Calculated properties

DFT-HSE06 gives a sheet of TaWSe4 (Pmma) (thickness 1 layer) a calculated band gap of 0.00 eV.
MS0 gives ScZr2In3(100) surface (Cmmm) (slab thickness = 8.8 Å) a calculated band gap of 0.00 eV.
DFT-PBEsol gives Sr2MgRhO6(100) surface (I4/m) (slab thickness = 8.3 Å) (remark: not the ground state; doubtful) a calculated band gap of 0.00 eV.
DFT-HSE06 predicts that Au2Ag2SnBi(100) surface (I4mm) (slab thickness = 6.2 Å) has a calculated band gap of 0.00 eV.
HISS gives UN (Fm-3m) a calculated band gap of 0.00 eV. In experiments on it, the band gap is 0 eV (a metal, no gap).
PBEsol+DMFT gives a (001) film of Ni3P (about 10 Å thick, with platinum in place of the outermost nickel) a calculated band gap of 0.00 eV.
DFT-HSE06 gives a (110) film of V5Cr3 (thickness t ≈ 8 Å) a calculated band gap of 0.00 eV.
HISS predicts that a sheet of InGeS3 (P-31m) (2 layers) has a calculated band gap of 2.84 eV.
evGW0@r2SCAN predicts that ordered GeS0.25Se0.5Te0.25 (Pm) has a calculated band gap of 1.22 eV.
vdW-DF-C09 predicts that FeRh2Pt(100) surface (I-4m2) (slab thickness = 5.7 Å) has a calculated band gap of 0.00 eV.
DFT-HSE06 gives a sheet of Hf2Sn2PtSe10 (Cm) (2 layers thick) a calculated band gap of 1.44 eV.
DFT (LDA) predicts that Ca2H3Br (P-3m1) has a calculated band gap of 1.22 eV.
DFT-HSE06 gives the (010) surface of Ba5SnS6 (C2/m) (19.9 Å film) a calculated band gap of 2.30 eV.
DFT-r2SCAN predicts that the (100) surface of BaAu4As2 (C2/m) (8.0 Å film) has a calculated band gap of 0.00 eV.
DFT-PBEsol gives ordered Zr0.5Ti0.5As(11-20) surface (P6_3mc) (slab thickness = 3.7 Å) a calculated band gap of 0.00 eV.
PBEsol0 predicts that SnGe3RuP4 (P1) has a calculated band gap of 2.37 eV.